Computed values

1. tetragonal La2CoO4 (I4/mmm, No. 139): PBE formation energy -2.6 eV atom⁻¹
2. Ge7Si (P3m1): PET-OMat-S (machine-learned potential) formation energy 0.0 eV atom⁻¹